Calculated properties

Pt₂Al (Cmc2₁) was studied in HSE06, where its D(E) averaged from about 0.2 eV below to about 0.2 eV above EF equals 0.368 states/eV per atom.